At the GGA-PBE level, cubic Ni2Ru (space group Fm-3m) shows a density of states at the Fermi level of 1.445 states/eV per atom, a spin polarisation near the Fermi level of -19.98 % and a largest spin moment on one atom of 1.497 μB.
According to RPBE, hexagonal AgLaO2 (space group P-6m2) has a density of states at the Fermi level of 0.024 states/eV per atom.
At the GGA-PBE level, Sn3Ge5 (space group Cm) shows a density of states at the Fermi level of 0.054 states/eV per atom.
According to LDA, alpha-Sn has a density of states at the Fermi level of 0.086 states/eV per atom.